{"formula": "orthorhombic CoRu2Ni2Si10", "sg": "Imm2", "xc": "optB88-vdW", "remark": "doubtful: it includes the strain energy of another functional's geometry", "energy of mixing from Co3Ni2Si10 and Ru3Ni2Si10 in the Immm structure [meV/atom]": 2.352}